Computed values

## wurtzite Al0.75Sc0.25N containing 2.08 at.% gadolinium relative to total cations, zero pressure, single Al35Sc12GdN48 SQS realization, lowest switching path found with all atoms free to move independently, 48 f.u.
r2SCAN+rVV10 results
remark: 4f levels left out
volume per cation site (TS): 22.99 Å3
c/a (TS): 1.544
calculated energy gap (at the transition state): 3.34 eV

## nonpolar layered hexagonal GaN with its layers held flat and zinc substituting for 8.33% of the cations and oxygen for 8.33% of the anions, stress-free, Ga44Zn4N44O4 SQS supercell, one configuration
r2SCAN+rVV10 results
unit-cell volume per cation site: 22.27 Å3
unit-cell c/a ratio: 1.421

## Pca2₁ HfO2 with Sc on 6.25% and Nb on 6.25% of the cation sites, no applied stress, one quasirandom Hf28Sc2Nb2O64 supercell, single-domain homogeneous reversal by way of the T phase (P4_2/nmc)
r2SCAN+rVV10 results
volume per cation site (TS): 33.14 Å3
calculated energy gap (at the transition state): 3.74 eV

## hexagonal GaN (layered, basal planes fixed flat) with 12.5% Be cation-site occupancy and a compensating N-site vacancy fraction of 4.17%, stress-free, Ga42Be6N46 SQS supercell, one configuration
r2SCAN+rVV10 results
unit-cell volume per cation site: 21.72 Å3
unit-cell c/a ratio: 1.427